Task: estimate the hybrid DFT (HSE06) result for the point defect Hf_Ga in zinc blende GaAs (charge 0, spin 1/2, about D2 symmetry, nucleus: As with 3 Ga at 2.45 to 2.46 Å and 1 Hf at 2.58 Å, 2.58 Å from the atom with the most spin, mean of 4 alike) (remark: the isotropic part lacks core polarization; in a test radical the isotropic part was over 25% off the all-electron value).
Answer: ⁷⁵As isotropic hyperfine coupling constant a_iso -45.4 MHz and axial component T of the As-75 hyperfine tensor (A∥ = a_iso + 2T) 2.27 MHz